Simulation summary

Q: What does transition-state theory on RPBE//r2SCAN+rVV10 give for the reaction O-Co(iPr-amd)* + N2H4 → O-Co(NHNH2)* + HiPr-amd (co-reactant's ligand exchange; following O-H* + Co(iPr-amd)2 → O-Co(iPr-amd)* + HiPr-amd; the grafted Co is bonded to one O and one OH of the surface; iPr-amd = N,N'-diisopropylacetamidinato) on α-cristobalite SiO$_2$(101) surface with a single-silanol density of 4.9 nm⁻² (surface cell area 1.63 nm²) (remark: r2SCAN+rVV10 missed its lab check on barriers; the products lie above the transition state; the reference surface isn't in its lowest form; the reference surface relaxed to a lower form)?
A: The log10 of the rate constant of crossing the barrier in s⁻¹ (from the adsorbed state, 100 °C) is 11.0, the log10 of the rate constant of crossing the barrier in s⁻¹ (from the adsorbed state, 200 °C) is 11.4, the log10 of the rate constant of crossing the barrier in s⁻¹ (from the adsorbed state, 300 °C) is 11.6 and the log10 of the rate constant of crossing the barrier in s⁻¹ (from the adsorbed state, 400 °C) is 11.8.